DFT results

compound; symmetry; system; theory; remark; surface energy [J/m²]
NiHf4Ge4; C2/m; (001)-oriented surface, non-spin-polarized; r2SCAN; -; 1.68
Zn2InSbO6; R3; (11-20) surface; r2SCAN; -; 1.49
LaScSe3; Pnma; (001) surface; r2SCAN; -; 0.46
Nb3C2; R-3m; (01-15)-oriented surface; r2SCAN; -; 2.08
Tl24CaHg7Br40; I-4m2; (101) surface; r2SCAN; perhaps lowered by a distortion; 0.15
AlY2H2; I4/mmm; (102)-oriented surface; r2SCAN; -; 1.24
In3Sr; P63/mmc; (0001)-oriented surface; r2SCAN; -; 0.59
alpha-TiY2O5; -; (110)-oriented surface; r2SCAN; -; 1.07
MoPa2; I4/mmm; (102)-oriented surface; r2SCAN; -; 1.77
Sr4SiAs4; P-43n; (100)-oriented surface; r²SCAN+rVV10; may be polar; 0.69
NiFe8; I4/mmm; (301)-oriented surface; r2SCAN; -; 2.49
MgFe2Ti2Sn(PO4)6; R3; (2-1-16) surface; r²SCAN+U; perhaps lowered by a distortion; 0.65